| Compound | Symmetry | Case | Functional | Remark | Formation energy [eV] |
|---|---|---|---|---|---|
| In3GaSe2S2 | P3m1 | neutral Se vacancy (site 2 of 2), under +1.5% of biaxial strain in the (0001) plane, 32-atom cell, from the pure elements | r²SCAN+D3(BJ)-ATM | doubtful: it includes the strain energy of another functional's geometry | 2.53 |